{"compound": "monoclinic In₂Al₅Ga₃N₁₀", "space_group": "Pm", "method": "HSE06@PBE", "calculated E_gap [eV]": 2.57}
{"compound": "Co2ZrSi2", "space_group": "I4/mmm", "system": "(100) surface, 7.4 Å film", "method": "PW91", "remark": "doubtful: it includes the strain energy of another functional's geometry", "surface energy [J m⁻²]": 2.54}
{"compound": "hexagonal TiSi₂C₃", "space_group": "P6₃mc", "system": "N_C center (next to 4 Si), doped with 5.56% nitrogen", "method": "DFT (PBEsol)", "calculated largest gap near EF [eV]": 1.067, "calculated energy gap between occupied and unoccupied states [eV]": 0.000}
{"compound": "orthorhombic PdSeS", "space_group": "Pca2₁", "system": "neutral V_Pd center, pure-element reservoirs, 24-atom supercell", "method": "DFT (PBEsol)", "E_form [eV]": 1.50}
{"compound": "rhombohedral Au₉Cd₃SnPb₂", "space_group": "R3", "method": "DFT (PBEsol)", "remark": "doubtful: the cell and its end members may not have kept one structure", "mixing energy relative to Au₃CdPb and Au₃CdSn in the P3m1 structure [meV/atom]": -1.530}
{"compound": "orthorhombic Ta₂VC₃", "space_group": "Immm", "method": "DFT (PBEsol)", "DOS within ~0.2 eV of EF [states/eV per atom]": 0.423, "isotropic shear modulus μ (Hill approximation) [GPa]": 221.0, "VRH Young's modulus [GPa]": 542.1, "Poisson's ratio (Voigt–Reuss–Hill average)": 0.227, "speed of sound (longitudinal, polycrystalline) [km/s]": 7.203, "shear sound speed (polycrystalline) [km/s]": 4.283}
{"compound": "thortveitite-type scandium disilicate", "system": "(110)-oriented surface, 10.2 Å thin film", "method": "DFT (PBEsol)", "calculated minimum vertical band gap [eV]": 4.314}
{"compound": "Z phase (NbCrN)", "system": "neutral Cr_Nb center, 24-atom supercell", "method": "DFT (PBE)", "DOS within ~0.4 eV of EF [states/eV per atom]": 0.469, "DOS spin polarization near EF [%]": 11.49, "total spin moment ms of the cell [μB]": 1.85, "maximum local spin moment [μB]": 2.083}